Calculated properties

| compound | symmetry | case | functional | B_0 [GPa] |
|---|---|---|---|---|
| C14H8Se2 | P21/c, monoclinic | same cell size and shape as C14H8S2 | PET-OMAD-S+D3(BJ) (machine-learned potential) | 19 |
| Mg2GeSiN4 | I-42m, tetragonal | - | PET-OMat-S (machine-learned potential) | 160 |
| Cu3Tl2SeS | R3m, rhombohedral | - | r²SCAN | 32 |
| InScN2 | Pmc21, orthorhombic | same cell size and shape as InGaN2 | PBEsol | 217 |